Computed values

rev-vdW-DF2 run on one Ta atom on a free-standing pristine TaS2 monolayer with the trigonal prismatic 1H structure, transition state for permeation through the layer finished: perpendicular distance from the mid-plane of the sheet = 0.51 Å, net atomic charge of Ta from Bader analysis = 1.48 e, Hirshfeld-partitioned spin magnetization on Ta = 0.00 μ_B, spin moment of the whole cell (N↑ − N↓) = 0 μ_B, r_min(Ta–S) = 2.32 Å, shortest Ta-Ta distance = 2.67 Å
r²SCAN+rVV10 run on single Ir atom on free-standing graphene with a divacancy whose rim is decorated with one H on each of its 4 atoms, transition state for permeation through the layer finished: perpendicular distance from the mid-plane of the sheet = 0.50 Å, net atomic charge of Ir from Bader analysis = 0.46 e, Hirshfeld-partitioned spin magnetization on Ir = 0.35 μ_B, spin moment of the whole cell (N↑ − N↓) = 1 μ_B, r_min(Ir–H) = 1.88 Å, r_min(Ir–C) = 2.08 Å
r²SCAN+rVV10 run on single Mn atom on free-standing graphene with a divacancy whose rim is decorated with one H on each of its 4 atoms, most stable binding configuration finished: perpendicular distance from the mid-plane of the sheet = 1.81 Å, net atomic charge of Mn from Bader analysis = 0.64 e, Hirshfeld-partitioned spin magnetization on Mn = 5.18 μ_B, spin moment of the whole cell (N↑ − N↓) = 5 μ_B, r_min(Mn–C) = 2.27 Å
r²SCAN+rVV10 run on isolated Al atom on free-standing monolayer 1H-MoS2 containing a tilt grain boundary of misorientation angle 21.8° made of 5- and 7-membered rings with Mo-Mo homoelemental bonds, relaxed adsorption geometry (remark: this method missed its lab check) finished: perpendicular distance from the mid-plane of the sheet = 2.01 Å
rev-vdW-DF2 run on one Fe atom on a free-standing pristine NbS2 monolayer with the trigonal prismatic 1H structure, relaxed adsorption geometry (remark: the same calculation in r2SCAN+rVV10 missed its lab check) finished: perpendicular distance from the mid-plane of the sheet = 2.05 Å
r²SCAN+rVV10 run on single Cu atom on suspended pristine single-layer 1H-MoS2, 2% biaxial tension applied, transition state for permeation through the layer finished: perpendicular distance from the mid-plane of the sheet = 0.00 Å, net atomic charge of Cu from Bader analysis = 0.32 e, Hirshfeld-partitioned spin magnetization on Cu = 0.11 μ_B, spin moment of the whole cell (N↑ − N↓) = 1 μ_B, r_min(Cu–Mo) = 2.25 Å, r_min(Cu–S) = 2.38 Å
r²SCAN+rVV10 run on Pd adatom on a free-standing 1H-WSe2 monolayer with two neighbouring V_Se2 column vacancies, top and bottom Se missing in each, transition state for permeation through the layer finished: perpendicular distance from the mid-plane of the sheet = 0.60 Å, net atomic charge of Pd from Bader analysis = -0.62 e, Hirshfeld-partitioned spin magnetization on Pd = 0.00 μ_B, spin moment of the whole cell (N↑ − N↓) = 0 μ_B, r_min(Pd–W) = 2.40 Å, r_min(Pd–Se) = 2.71 Å
r²SCAN+rVV10 run on single Hf atom on freestanding pristine monolayer HfSe2 in the 1T phase, relaxed adsorption geometry (remark: this method missed its lab check) finished: perpendicular distance from the mid-plane of the sheet = 2.45 Å